crystal & symmetry & system & theory & remark & result \\
\hline
orthorhombic Ca3H2Sn & Cmcm, no. 63 & - & HSE06 with spin–orbit coupling & - & undoped Seebeck coefficient (c, 300 K) -834 μV/K; undoped Seebeck coefficient (c, 600 K) -473 μV/K; undoped Seebeck coefficient (c, 900 K) -338 μV/K \\
rhombohedral InSe6Ti3 & R-3, no. 148 & - & r²SCAN & - & plasma energy (a) 2.6 eV; plasma energy (c) 0.66 eV \\
monoclinic S3Sn2 & P21/m, no. 11 & holes & HSE06 with spin–orbit coupling & - & Seebeck coefficient at 600 K (doping 1e+18 per cm³) 547 μV/K; Seebeck coefficient at 600 K (doping 1e+19 per cm³) 352 μV/K; Seebeck coefficient at 600 K (doping 1e+20 per cm³) 177 μV/K; Seebeck coefficient at 600 K (doping 1e+21 per cm³) 81 μV/K \\
monoclinic Ba6Co4O15Y2 & P2/c, no. 13 & - & r2SCAN+U & without LO-TO splitting & highest zone-center phonon frequency 734 cm-1 \\
rhombohedral Al2O12Se3 & R-3, no. 148 & for T = 600 K & r²SCAN & - & frequency below which heat is carried in 100 nm grains (50%) 59 cm-1; frequency below which heat is carried in 100 nm grains (90%) 332 cm-1 \\
rhombohedral I12MnTb7 & R-3, no. 148 & - & r2SCAN+rVV10 & - & mean on site force constant (Tb) 107 N/m; mean on site force constant (Mn) 138 N/m; mean on site force constant (I) 54 N/m \\
monoclinic Ca3Li4N6Si2 & C2/m, no. 12 & - & r²SCAN & - & rms displacement along one axis at 298 K (Li) 0.100 Å; rms displacement along one axis at 298 K (Ca) 0.093 Å; rms displacement along one axis at 298 K (Si) 0.059 Å; rms displacement along one axis at 298 K (N) 0.075 Å \\
O1-NiO2 & - & - & r2SCAN+U with spin–orbit coupling & The undoped crystal's own electrons and holes change the coefficient by 10 μV/K or more up to 10¹⁸ per cm³ at 900 K, and the second set's often at heavier doping and lower temperature too. Those values hang on the gap, and on giving electrons and holes the same relaxation time. HSE06 gives these bands a gap of 2.48 eV & undoped conductivity over relaxation time (900 K) 0.0038 ×10¹⁸ per Ω m s \\
triclinic BiO11Sr2V3 & P-1, no. 2 & electrons & r2SCAN with spin–orbit coupling & The electrons are so heavy that they may hop rather than move in bands, which the calculation assumes & highest power factor over relaxation time (300 K) 9.2 ×10¹⁰ W/(m K² s); highest power factor over relaxation time (600 K) 11 ×10¹⁰ W/(m K² s); highest power factor over relaxation time (900 K) 10 ×10¹⁰ W/(m K² s) \\
monoclinic Ba2P2S6 & P21/c, no. 14 & - & r2SCAN+rVV10 & - & rms displacement along one axis at 0 K (Ba) 0.043 Å; rms displacement along one axis at 0 K (P) 0.048 Å; rms displacement along one axis at 0 K (S) 0.057 Å \\
monoclinic Cu2HgSe2SiTe2 & C2, no. 5 & - & r2SCAN+rVV10 & without LO-TO splitting & highest zone-center phonon frequency 390 cm-1 \\
monoclinic ScSe2 & C2/m, no. 12 & - & HSE06 with spin–orbit coupling & - & undoped carriers of each sign (600 K) 1e+16 per cm³; undoped carriers of each sign (900 K) 3.4e+17 per cm³ \\